Calculated properties

Within PBEsol, rock-salt MgSe (space group Fm-3m) is found to have a mean high-frequency relative permittivity of 6.709, a directionally averaged long-wavelength refractive index of 2.590 and a birefringence (n_e − n_o) of 0.000. In the lab, it shows an electronic permittivity of 5.9 (rock salt) and a refractive index of 2.44 (rock salt, at 589 nm).